Computed values

| Compound | Space group | Theory | Smallest separation ΔE_min to the next band for near-edge hole states [eV] | Effective hole mass m_h* along the direction of smallest mass [m₀] | m_h* along the heaviest direction [m₀] | Energy separation to the next band at the valence band maximum [eV] |
|---|---|---|---|---|---|---|
| CdCl2 | I41/amd | r2SCAN+D4 | 0.00 | 2.44 | 6.53 | 0.00 |